Calculated properties

| compound | symmetry | case | theory | E_form [eV] |
|---|---|---|---|---|
| Ba2Mg4Sn3Sb | P-4m2 | Ar_i^{×} defect, 30-atom cell, from the pure elements | DFT-PBEsol | 3.47 |